When an O atom (bonded to 1 Ga and 2 Zn; 3.21 Å from the defect) at interstitial H (charge +1; as a hydroxyl; nearest metals Zn at 2.3 Å, Zn at 2.4 Å, In at 2.6 Å, Zn at 2.7 Å and Ga at 2.9 Å) in InGaZnO4 in a low-density amorphous state at 4.75 g/cm³ is calculated with HSE06 on r2SCAN geometries (remark: such values missed their lab check; a learned potential made the glass; the sign means little, as η is near 1), the electric quadrupole coupling constant C_Q of the O-17 nucleus is -5.04 MHz.